First-principles data

[r²SCAN] W2RuNi (Pmm2), +2% strain along [001], no Poisson relaxation: mean Fermi speed = 3.490 10⁵ m/s, energy relative to the unstrained structure = 7.475 meV per atom, uniaxial tensile stress (negative in compression) = 8.441 GPa
[PBEsol] Sr2PtZn (P4/mmm) (remark: doubtful): mean Fermi speed = 5.283 10⁵ m/s
[SCAN+rVV10] Zr2RuZn (P4/mmm) (remark: doubtful): mean Fermi speed = 3.745 10⁵ m/s
[HSE06] Mn2AlGe (I4mm), uniaxial [110] strain of +2%: mean Fermi speed = 3.661 10⁵ m/s, energy relative to the unstrained structure = 4.715 meV per atom, uniaxial tensile stress (negative in compression) = 5.769 GPa